Simulation summary

[r2SCAN+rVV10] amorphous SiO₂ surface bearing 4.1 OH groups per nm², methanethiol adsorbed, 1.45 nm² supercell (remark: not checked against measurements; one patch of a glass that a learned potential made; the slab has a lower form): molecular adsorption energy (negative if bound) = -0.67 eV
[rev-vdW-DF2//r2SCAN+rVV10] clean Cu(111) surface, tricarbonyl(trimethylenemethane)ruthenium adsorbed on a full inhibitor layer of diethyl sulfide (bound by Et2S → C4H9S* + ½ H2; 2.7 per nm²), 1.48 nm² supercell (remark: not checked against measurements): molecular adsorption energy (negative if bound) = -0.32 eV
[rev-vdW-DF2//r2SCAN+rVV10] non-crystalline Si₃N₄ with 4.3 surface NH₂ and 4.3 surface NH per square nanometer, H2O adsorbed on a full inhibitor layer of acetic acid (bound by AcOH + NH2* → C2H3O2* + NH3; 4.3 per nm²), 1.16 nm² supercell (remark: r2SCAN+rVV10 missed its lab check on layers' densities and losses; one patch of a glass that a learned potential made; the slab has a lower form): molecular adsorption energy (negative if bound) = -0.57 eV
[r2SCAN+rVV10] amorphous Al2O3 with 7.2 OH per nm², MoOCl4 adsorbed on a full inhibitor layer of acetic acid (bound by AcOH + OH* → C2H3O2* + H2O; 5.4 per nm²), less one molecule per cell,, 1.11 nm² cell (remark: not checked against measurements; includes a rearrangement of the surface; one patch of a glass that a learned potential made; the reference layer relaxed to a lower form; the slab has a lower form): molecular adsorption energy (negative if bound) = -0.90 eV
[optB88-vdW//r2SCAN+rVV10] clean Ru(0001) surface, methoxo(methyl)bis(methylcyclopentadienyl)hafnium adsorbed on a full inhibitor layer of butanal (bound by butanal → C4H7O* + ½ H2; 3.8 per nm²), less one molecule per cell,, 1.57 nm² supercell (remark: not checked against measurements): molecular adsorption energy (negative if bound) = -1.27 eV
[rev-vdW-DF2//r2SCAN+rVV10] amorphous HfO₂ surface bearing 6.7 OH groups per nm², tetrakis(tert-butoxo)hafnium adsorbed on a full inhibitor layer of ethanol (bound by EtOH + OH* → C2H5O* + H2O; 5.9 per nm²), 1.19 nm² supercell (remark: not checked against measurements; crowded by its periodic images; one patch of a glass that a learned potential made): molecular adsorption energy (negative if bound) = -0.92 eV
[rev-vdW-DF2//r2SCAN+rVV10] bare W(110), HfCl4 adsorbed on a full inhibitor layer of butanethiol (bound by BuSH → C4H9* + S* + ½ H2; 2.7 per nm²), 1.48 nm² cell (remark: not checked against measurements): molecular adsorption energy (negative if bound) = -0.52 eV
[RPBE//r2SCAN+rVV10] θ-TaN(0001), with a full layer of NH in the places of the next N, butanethiol adsorbed, 0.89 nm² supercell (remark: not checked against measurements; a structure isn't fully relaxed; its electronic state is in doubt): molecular adsorption energy (negative if bound) = 0.35 eV
[optB88-vdW//r2SCAN+rVV10] clean Mo(110) surface, bis(tert-butylimido)bis(dimethylamido)molybdenum adsorbed on a full inhibitor layer of butanal (bound by butanal → C4H7O* + ½ H2; 5.9 per nm²), 1.54 nm² supercell (remark: not checked against measurements): molecular adsorption energy (negative if bound) = -0.94 eV
[r2SCAN+rVV10] TiN (100), bare, tricarbonyl(1,3-cyclohexadiene)ruthenium adsorbed on a full inhibitor layer of acetylacetone (enol) (bound by Hacac → C5H7O2* + ½ H2; 3.4 per nm²), less one molecule per cell,, 1.78 nm² supercell (remark: not checked against measurements; its electronic state is in doubt): molecular adsorption energy (negative if bound) = -0.46 eV
[optB88-vdW//r2SCAN+rVV10] hydrogen-passivated Si₀.₅Ge₀.₅(100)-(2×1) surface with a single H on every dimer atom, HfCl4 adsorbed, 1.22 nm² supercell (remark: not checked against measurements; one random arrangement of the alloy): molecular adsorption energy (negative if bound) = -0.60 eV